DFT results

LiNbOsPb (space group F-43m)
functional: DFT-LDA
lowest Γ-point phonon frequency excluding acoustic modes (imaginary reported as negative): 153.8 cm⁻¹

BeMg3SeTeS2 (space group Cm, #8), +1.6% uniaxial strain along [010], other dimensions held
functional: HSE06 hybrid DFT
computed minimum direct energy gap: 3.432 eV

Ba2PdCu (space group Amm2, #38)
functional: r2SCAN meta-GGA
DOS within ~0.2 eV of E_F: 0.639 states/eV per atom
avg. Fermi velocity v_F: 4.233 10⁵ m/s
VRH shear modulus G: 12.55 GPa
Young's modulus E in the Hill approximation: 32.14 GPa
Voigt-Reuss-Hill Poisson ratio ν_VRH: 0.280
polycrystalline longitudinal elastic wave velocity v_l: 2.653 km/s

Hg2MgZn3S6 (space group Cm), +6.75% shear strain between [001] and [010]
functional: HSE06 hybrid DFT
computed E_g: 1.74 eV

HfPdNiGa (space group F-43m, #216)
functional: HISS
DOS within ~0.2 eV of E_F: 0.437 states/eV per atom
avg. Fermi velocity v_F: 5.115 10⁵ m/s

Ba2HgAsSb (space group P2_1/m, #11)
functional: DFT (PBEsol)
remark: doubtful: the gap is so narrow that the bands may be crossed or inverted
computed E_g: 0.13 eV

Mg2SeTe (space group R3m, #160)
functional: r2SCAN meta-GGA
remark: without LO-TO splitting
highest phonon wavenumber at q = 0 (without LO–TO splitting): 300 cm⁻¹

Ba2LiAuAs2 (space group P-6m2, #187), -1% biaxial strain in the (10-10) plane
functional: r2SCAN meta-GGA
lattice constant c: 8.918 Å
ρ: 6.442 g cm⁻³
mean NN distance: 2.905 Å
minimum first-shell distance around As: 2.632 Å
longest As–X distance (X = first-shell neighbor): 2.669 Å
strain perpendicular to the (10-10) plane: 0.568 %